DFT results

Nb5S2 (space group I4/mmm, tetragonal) was studied in r²SCAN, where its bulk modulus equals 83 GPa. Ba16Co15RhO48 (space group P-1, triclinic) was studied in r2SCAN+U, where its bulk modulus equals 94 GPa. CoAl2 (space group Fm-3m, cubic) was studied in r²SCAN, where its bulk modulus equals 127 GPa. Ni8GaAs2 (space group Immm, orthorhombic) was studied in r2SCAN+rVV10, where its bulk modulus equals 198 GPa. Within r²SCAN, Mg5In2 (space group Ibam, orthorhombic) is found to have a bulk modulus of 45 GPa. SrRh2Si9 (space group C2/c) was studied in r²SCAN, where its bulk modulus equals 121 GPa. Within r²SCAN, SrTe2 (space group I4/mcm) is found to have a bulk modulus of 35 GPa. Within r2SCAN+rVV10, ordered ZrIn0.8Al0.2 (space group P4/mmm, tetragonal) is found to have a bulk modulus of 105 GPa.